Calculated properties

anatase titania, Pt diffusing interstitially, path: the lowest for long-range travel, charge +2 | hybrid DFT (HSE06) (remark: not checked against measurements) | ΔP_min, lowest principal value of the transition-state elastic dipole tensor less the orientational average of the ground-state one (P > 0 for expansion) -2.5 eV | middle principal value of the elastic dipole difference between the transition state and the orientational average of the ground state, positive for expansion 4.6 eV | maximum eigenvalue of the elastic dipole difference P_saddle − ⟨P_gs⟩, with ⟨ ⟩ the average over orientations (positive = expansive) 11.5 eV
zinc-blende gallium(III) phosphide in No. 216, Hf diffusing interstitially, path: the lowest for long-range travel, charge +4 | hybrid DFT (HSE06) (remark: not checked against measurements) | ΔP_min, lowest principal value of the transition-state elastic dipole tensor less the orientational average of the ground-state one (P > 0 for expansion) -7.8 eV | middle principal value of the elastic dipole difference between the transition state and the orientational average of the ground state, positive for expansion 5.1 eV | maximum eigenvalue of the elastic dipole difference P_saddle − ⟨P_gs⟩, with ⟨ ⟩ the average over orientations (positive = expansive) 5.1 eV
m-zirconium oxide, Fe diffusing interstitially, path: the lowest for long-range travel within one plane, charge 0 | hybrid DFT (HSE06) (remark: the supercell may bias an open shell's anisotropy; not checked against measurements) | ΔP_min, lowest principal value of the transition-state elastic dipole tensor less the orientational average of the ground-state one (P > 0 for expansion) -3.0 eV | middle principal value of the elastic dipole difference between the transition state and the orientational average of the ground state, positive for expansion 15.3 eV | maximum eigenvalue of the elastic dipole difference P_saddle − ⟨P_gs⟩, with ⟨ ⟩ the average over orientations (positive = expansive) 19.3 eV
diamond (carbon), vanadium diffusing interstitially, path: the lowest for long-range travel, charge +1 | DFT (r2SCAN) (remark: this method missed its lab check) | ΔP_min, lowest principal value of the transition-state elastic dipole tensor less the orientational average of the ground-state one (P > 0 for expansion) -43.6 eV | middle principal value of the elastic dipole difference between the transition state and the orientational average of the ground state, positive for expansion 24.5 eV | maximum eigenvalue of the elastic dipole difference P_saddle − ⟨P_gs⟩, with ⟨ ⟩ the average over orientations (positive = expansive) 24.5 eV